amorphous indium gallium zinc oxide with an atomic ratio of In:Ga:Zn = 3:1:1, Ga atom (neighbours O at 1.91, 1.96, 1.97, 1.98 and 2.18 Å; H at 1.76 Å; nearest metal Zn at 2.91 Å; 1.76 Å from the defect) at interstitial H (charge -1; as H on metal; nearest metals Ga at 1.8 Å, In at 1.9 Å, Zn at 3.0 Å, In at 3.4 Å and In at 3.4 Å)
functional: DFT (r2SCAN)
remark: such values missed their lab check; a learned potential made the glass; usually not the lowest form at this charge
⁷¹Ga NMR quadrupolar coupling parameter C_Q: 12.5 MHz
η (EFG): 0.39

zinc indium gallium oxide (ZnInGaO4) [R3m, no. 160], antimony dopant on a zinc site, ordered model, charge +2, 1 unpaired electron, no free-carrier scattering, 1e20 defects/cm³
functional: r2SCAN + T-matrix and Boltzmann transport
remark: this method missed its lab check on dopants that give free carriers; the defect's scattering is probably a little low; leaves out scattering by the defect's spin or reorientation; the real, disordered material conducts heat much less well
average phonon-defect scattering rate at 0.5 THz due to force-constant changes only: 0.54 ns⁻¹
average phonon-defect scattering rate at 1 THz due to force-constant changes only: 15 ns⁻¹
average phonon-defect scattering rate at 1.5 THz due to force-constant changes only: 210 ns⁻¹
average phonon-defect scattering rate at 2 THz due to force-constant changes only: 220 ns⁻¹
average phonon-defect scattering rate at 3 THz due to force-constant changes only: 70 ns⁻¹
average phonon-defect scattering rate at 4 THz due to force-constant changes only: 64 ns⁻¹

amorphous In-Zn-O with In:Zn = 1:2, O atom (bonded to 1 In and 3 Zn; 2.54 Å from the defect) at an O vacancy with one H 2.6 Å away (charge -1; as H on metal; the missing O was bonded to 2 In and 1 Zn; the metals nearest to the vacant site are Zn at 1.7 Å, In at 1.7 Å, In at 1.9 Å, In at 3.2 Å and Zn at 3.7 Å)
functional: LAK on r2SCAN geometries
remark: such values missed their lab check; a learned potential made the glass; metals trap two of the electrons, and in HSE06 such forms are almost never as stable as charge +1
C_Q(¹⁷O): 1.20 MHz

Si3Ge (P-4m2) with Se on 6.25% of the Ge sites (7.5×10²⁰ cm⁻³), ordered alloy, periodic array of neutral dopants, at the undoped r2SCAN lattice, no spin-orbit coupling
functional: HSE06 on r2SCAN geometries
remark: not checked against measurements; its carriers are neither clearly free nor bound
calculated in-gap impurity band centroid above the valence band edge: 0.94 eV
calculated in-gap impurity band minimum (energy above the VBM): 0.54 eV
calculated highest energy of the in-gap dopant band relative to the VB edge: 1.16 eV
degree of filling of the impurity band in the forbidden gap: 98 %
percentage selenium character of the dopant-induced band in the gap: 12 %
contribution from the neighbours of Se to the impurity band in the band gap: 34 %

Co diffusion along the (21-31) twin boundary in hcp Ru
functional: DFT (r2SCAN)
remark: this method missed its lab check
energy of substitutional Co relative to the lowest-energy Co configuration there: 0.00 eV
ΔE(Co_Ru–V_Ru) vs. the lowest-energy Co configuration there: 1.49 eV
excess energy of interstitial or interstitialcy Co over the most favorable Co state there: 0.90 eV

luzonite Ga3AlAs4 [P-43m], W on Al's site, an ordered alloy
functional: DD-RSH-CAM
minimum W–As interatomic distance in charge state -1: 2.43 Å
W off-site displacement, q = -1: 0.02 Å

gaseous GeH2(NHMe2), name: (dimethylamine)dihydridogermanium
functional: binary-encounter-Bethe (BEB) theory on G0W0 levels//ωB97X-D3(BJ)
remark: not checked against measurements
electron-impact ionization rate constant (Maxwellian EEDF, T_e = 2 eV): 1.1e-15 m³/s
electron-impact ionization rate constant (Maxwellian EEDF, T_e = 3 eV): 5.9e-15 m³/s
electron-impact ionization rate constant (Maxwellian EEDF, T_e = 5 eV): 2.8e-14 m³/s
electron-impact ionization rate constant (Maxwellian EEDF, T_e = 10 eV): 1.2e-13 m³/s

hydroxylated m-HfO2(-111) slab carrying 2.3 terminal OH and 2.3 bridging OH groups per square nanometre, reaction O-H* + O-AlMe2* → (O)2AlMe* + CH4 (later ligand exchange; following O-H* + AlMe3 → O-AlMe2* + CH4; the grafted Al is bonded to one O and one OH of the surface), 1.31 nm² cell
functional: HSE06-D3(BJ)//r2SCAN+rVV10
remark: r2SCAN+rVV10 missed its lab check on barriers
barrier height ΔE‡: 1.36 eV
activation barrier for the reverse reaction, starting from the adsorbed products: 1.25 eV

(101)-oriented alpha-cristobalite SiO2 with 4.9 Q3 Si-OH surface sites per nm², band of the bend of OH bonded to Hf and Si (one mode per cell) at the reacting site before the step O-HfCl2(OH)* + H2O → O-HfCl(OH)2* + HCl (earlier: HfCl4 binds at O-H and loses Cl as HCl, then H2O replaces the grafted group's Cl with OH, releasing HCl), 1.6 nm² cell
functional: r2SCAN+rVV10
portion of the band attributable to the stated motion: 66 %

Ge(110) surface with each topmost Ge atom bonded to one F atom, etch step (*Ge)GeF3 + H2O(g) → *GeH + GeF3(OH)(g) (H2O breaking the last Ge-Ge back bond; once the site has reacted with 2 F2), 1.36 nm² cell
functional: rev-vdW-DF2//r2SCAN+rVV10
remark: not checked against measurements; may include the relief of strain in an etched pit; other bonds change too
energy of the separated products relative to the separated reactants: -0.14 eV
relative energy of the adsorbed product state (separated reactants = 0): -0.61 eV
desorption energy of the gas-phase product: 0.47 eV

amorphous In-Zn-O with In:Zn = 1:5, O atom (bonded to 4 Zn; 3.59 Å from the defect) at an O vacancy holding one H (charge +1; as H on metal; the missing O was bonded to 1 In and 3 Zn; nearest metals Zn at 2.0 Å, Zn at 2.2 Å, In at 2.6 Å, Zn at 2.7 Å and Zn at 3.2 Å)
functional: DFT (r2SCAN)
remark: not checked against measurements; a learned potential made the glass; without the cell's charged background, about 0.2 eV higher per unit of positive charge; with the core hole its sign may differ
initial-state O 1s core-level shift (CLS) from the mean O binding energy in the defect-free film: -0.21 eV
change in the atom's initial-state O 1s binding energy on introducing the defect: -0.07 eV

amorphous indium gallium zinc oxide with an atomic ratio of In:Ga:Zn = 2:3:1, O atom (bonded to 1 In and 2 Ga; 3.59 Å from the defect) at an O vacancy (charge +2; the missing O was bonded to 2 In, 1 Ga and 1 Zn; nearest metals In at 2.3 Å, Zn at 2.3 Å, In at 2.9 Å, Ga at 2.9 Å and Ga at 3.4 Å)
functional: LAK on r2SCAN geometries
remark: such values missed their lab check; a learned potential made the glass
C_Q(¹⁷O): 5.60 MHz

tetragonal polymorph of ZrO2 (P42/nmc) with 3.12% of its cation sites taken by Sr and 6.25% by Nb, stress-free, one quasi-random Zr29Nb2SrO64 cell
functional: DFT (r2SCAN)
remark: the same calculation in r2SCAN+rVV10 missed its lab check
tr(ε^S)/3 (static, relative): 53.4
minimum principal static dielectric constant (clamped, constant strain): 19.8
intermediate principal static dielectric constant at constant strain: 62.8
largest principal low-frequency dielectric constant, clamped (fixed strain): 77.6

amorphous In-Ga-Zn oxide (In:Ga:Zn = 10:1:1), In atom (bonded to 5 O; 3.05 Å from the defect) at an O vacancy holding two H (charge 0; as two H on metals; the missing O was bonded to 3 In and 1 Ga; nearest metals Ga at 1.8 Å, In at 2.3 Å, In at 2.4 Å, In at 2.5 Å and In at 3.6 Å)
functional: LAK on r2SCAN geometries
remark: such values missed their lab check, which had only other elements; a learned potential made the glass; includes a lasting rearrangement of the glass
¹¹⁵In C_Q: 187 MHz

amorphous-phase Ga2O3, O atom (bonded to 3 Ga; 3.71 Å from the defect) at an O vacancy holding two H (charge +2; as one H on metal and a hydroxyl; the missing O was bonded to 3 Ga; nearest metals Ga at 1.9 Å, Ga at 2.3 Å, Ga at 2.5 Å, Ga at 2.7 Å and Ga at 2.9 Å)
functional: DFT (r2SCAN)
remark: not checked against measurements; a learned potential made the glass; without the cell's charged background, about 0.2 eV higher per unit of positive charge; with the core hole its sign may differ
initial-state O 1s core-level shift (CLS) from the mean O binding energy in the defect-free film: 0.00 eV
change in the atom's initial-state O 1s binding energy on introducing the defect: 0.37 eV

amorphous In-Ga-O with In:Ga = 1:5, O atom (neighbours Ga at 1.88 Å (which has 5 O), Ga at 1.89 Å (5 O), Ga at 1.98 Å (4 O); 2.93 Å from the defect) at an O vacancy (charge 0; the missing O was bonded to 3 Ga; nearest metals Ga at 1.4 Å, Ga at 1.7 Å, Ga at 2.8 Å, Ga at 3.1 Å and Ga at 3.3 Å), 1 eV broadening, energy scale calibrated to ZnO's measured peak
functional: r2SCAN with a full core hole
remark: such values missed their lab check; a learned potential made the glass; includes a lasting rearrangement of the glass
E_onset (O K-edge, σ = 0.25 Mb): 531.64 eV
O K-edge XAS intensity-weighted average energy (IWAE, 528–548 eV): 539.25 eV
oxygen K-edge absorption peak energy (1st of 4 peaks): 534.7 eV
O K-edge absorption peak energy (2nd of 4 peaks): 536.8 eV
E_peak (O K-edge absorption, peak 3 of 4): 539.2 eV
X-ray absorption peak energy E_p (O K edge, 4th of 4 peaks): 542.1 eV

polar o-ZrO2 with 6.25% of the cations replaced by Eu and 1.56% of the O sites left vacant as compensation, stress-free, one quasi-random Zr30Eu2O63 cell
functional: r2SCAN+rVV10
Q_Bader(Eu), mean: 2.22 e
Q_Bader(Zr), mean: 2.69 e
Q_Bader(O), mean: -1.35 e

H added to a regular Si-Si bond near the interface of SiO2 on Si-strained Si0.5Ge0.5(001), 1.6 Å into the Si0.5Ge0.5 from interface 1
functional: hybrid DFT (HSE06)
remark: one site in one model; shallow levels aren't counted; its depth differs with its charge
thermodynamically stable charge state for E_F at the Si0.5Ge0.5 valence band maximum: 1 e
stable charge state for the Fermi level at the Si0.5Ge0.5 conduction band minimum: -1 e

NiO bulk [Fm-3m], etch reaction NiO(s) + 2 HCl(g) + NH3(g) → NiCl2(NH3)(g) + H2O(g)
functional: rev-vdW-DF2//r2SCAN+rVV10
remark: only r2SCAN+rVV10 has a lab check's verdict
energy of the overall reaction per atom removed: -0.54 eV

uncoated RuAl(110) substrate, ordered monolayer of the amine C6H7N (R-NH2 → RNH2*, R = phenyl), 3.99 molecules per nm², 2 per cell
functional: BEEF-vdW on rev-vdW-DF2 geometries
remark: this kind of calculation missed its lab check; r2SCAN+rVV10's magnetism here may be an artefact; such changes were mostly too negative
work function shift relative to the uncoated surface: -1.84 eV

gas-phase dissociation CoCp(CO)(thf) → CoCp(CO) + THF, thf: tetrahydrofuran
functional: r2SCAN-D4//ωB97X-D3(BJ)
remark: not checked against measurements; the double hybrid and the other functionals disagree; a ground state's spin is unsure
energy required to break the bond at T = 0 K: 0.47 eV

amorphous In-Ga oxide (In:Ga = 2:1), In atom (with a share of the trapped electrons; neighbours O at 2.18, 2.23, 2.24, 2.29 and 2.47 Å; nearest metal In at 2.87 Å; 3.51 Å from the defect) at interstitial H (charge -1; as a hydroxyl; nearest metals Ga at 2.4 Å, In at 2.5 Å, In at 2.7 Å, In at 2.7 Å and In at 2.8 Å)
functional: HSE06 on r2SCAN geometries
remark: such values missed their lab check, which had only other elements; a learned potential made the glass; metals trap two of the electrons, and in HSE06 such forms are almost never as stable as charge +1; the sign means little, as η is near 1
¹¹⁵In C_Q: 210 MHz
η (EFG): 0.96

a-SiC:H with 42 at.% H (modeled as Si40C44H60), reaction Si-H + HBr → Si-Br + H2 of one molecule with one Si-H bond, at one 1.48 Å bond picked as typical, with the attacked Si bonded to 1 H, 1 C and 2 Si, and the leaving H to 1 Si, with the molecule beside it, before it reacts
functional: r2SCAN+rVV10
remark: the glass is a bond-switching model; other bonds change too; the molecule is no longer intact at the start
attacked-Si Bader charge: 1.62 e
q_Bader(leaving H): -0.74 e
Bader charge of the bromine from the molecule: -0.71 e
net Bader charge on the transferring H: -0.63 e

the gas-phase protolysis SiHCl3 + CH3CH2OH → SiCl3OCH2CH3 + H2
functional: CCSD(T)//ωB97X-D3(BJ)
heat of reaction ΔH at 298 K: -108.3 kJ mol⁻¹